Simulation summary

Formula; Symmetry; Case; Theory; Remark; Isotropic ¹¹⁵In hyperfine coupling a [MHz]; Axial ¹¹⁵In hyperfine coupling b (A∥ = a + 2b) [MHz]
bixbyite In2O3; Ia-3; Si on In's site next to Zn on In's site, charge +1, spin 1/2, on the In site with 6 O at a mean 2.19 Å and the In site with 6 O at a mean 2.19 Å, about C1 symmetry, nucleus: In with 6 O at 2.10 to 2.29 Å, 2.2 Å from the atom with the most spin; r²SCAN on HSE06 geometries; "a lower, rearranged state exists; the isotropic part lacks core polarization"; -81.0; 0.83